DFT results

r2SCAN predicts that IrPtAg2Cu6 (Pm, No. 6) has an average distance between Pt and its 12 nearest neighbours of 2.671 Å and an average distance between Ir and its 12 nearest neighbours of 2.663 Å. PBEsol predicts that NbNiPt (C2/c, No. 15) has an average distance between Pt and its 12 nearest neighbours of 2.720 Å and an average distance between Ni and its 12 nearest neighbours of 2.713 Å.